Calculated properties

[r²SCAN+rVV10] Cu (111)/ZnTiO3 (10−14) (ilmenite structure) interface (remark: this method failed a lab check: a work of adhesion's change between two substrates): work of interfacial separation per unit area = 1.08 J/m², work of adhesion W_ad (at most 2γ_metal) = 1.08 J/m², contact angle θ = 115 °
[r²SCAN+rVV10] rhombohedral GeTe (11-20)/cubic Xe (110): interface separation energy = 0.19 J/m², shortest distance across the interface = 3.77 Å, interface dipole (ID) = 0.37 eV
[r²SCAN+rVV10] cubic RbMnF3 (111)/wurtz-stannite Cu2CdSiS4 (110): interface separation energy = 0.43 J/m², shortest distance across the interface = 2.25 Å, interface dipole (ID) = 0.15 eV
[r²SCAN with HSE06 band edges] MgPd in contact with H-terminated diamond (111) (remark: this method failed its lab check): Schottky barrier to the conduction band = 4.43 eV, Schottky barrier to the valence band = 0.86 eV
[r²SCAN+rVV10 with HSE06 band edges] film of trigonal BaMg2P2 (0001) on trigonal La2O3 (0001): valence band offset (BaMg2P2 relative to La2O3) = 2.22 eV, conduction band offset (BaMg2P2 relative to La2O3) = -1.30 eV
[r²SCAN+rVV10 with HSE06 band edges] α-Pt2Si (101)/cubic Ge (111) Schottky contact (remark: this method failed a lab check: a barrier's change between two metals on one substrate): Schottky barrier to the conduction band = 0.87 eV, Schottky barrier to the valence band = -0.20 eV
[r2SCAN meta-GGA] a-Al2O3–AlRu interface (remark: a learned potential made the glass; this method failed a lab check: effective work function on HfO₂): effective metal work function = 3.817 eV
[r²SCAN with HSE06 band edges] YH2 in contact with GaN (10-10) (remark: this method failed its lab check): Schottky barrier to the conduction band = 0.37 eV, Schottky barrier to the valence band = 2.78 eV